Computed values

Compound  Symmetry  System  Theory  Remark  Result
Ga adatom on a free-standing 1H-NbS₂ monolayer containing a single top-layer S vacancy  -  at the energy maximum along the penetration reaction coordinate  rev-vdW-DF2  -  height above the sheet's mid-plane -0.62 Å; Bader charge of Ga 0.32 e; Hirshfeld moment of Ga 0.00 μB; net spin moment 0 μB; shortest Ga-S distance 2.17 Å; shortest Ga-Nb distance 2.45 Å
IrAl₃  P6₃/mmc, hexagonal  single Al self-diffusion hop by the vacancy mechanism, Al(2b) → Al(4f) jump, 2.8 Å, fractional vector (0.67, 0.33, -0.17)  r²SCAN + a wind-force scattering model  this method missed its lab check; the lattice has imaginary phonons in one or more functionals; its sign is often wrong in transition metals; the jump passes through an intermediate minimum  electron-wind coefficient K, the wind's effective charge times the resistivity (negative if pushed along the electron flow) (current along the jump) -80 μΩ cm; electron-wind coefficient K, the wind's effective charge times the resistivity (negative if pushed along the electron flow) (current along c) -465 μΩ cm; electron-wind coefficient K, the wind's effective charge times the resistivity (negative if pushed along the electron flow) (current across c) 30 μΩ cm
amorphous Al2O3 with 7.2 OH per nm²  -  H2O adsorbed on a full inhibitor layer of ethanol (bound by EtOH + OH* → C2H5O* + H2O; 5.4 per nm²), 1.11 nm² cell, gas at 10 Pa  transition-state theory on optB88-vdW//r²SCAN+rVV10  r2SCAN+rVV10 missed its lab check on layers' densities and losses; one patch of a glass that a learned potential made; the reference surface relaxed to a lower form; the slab has a lower form  log10 of the equilibrium fractional coverage by the intact molecule, ignoring reactions (250 °C) -4.4
atomic F overlayer on the N-Ti co-terminated (100) face of TiN  -  in-plane cell area 1.07 nm²  rev-vdW-DF2  the surface itself rearranges; may be far too high, as forms that rebuild the surface were set aside  work function (17.7 per nm²) 7.28 eV; mean Bader charge per adsorbate (17.7 per nm²) -0.60 e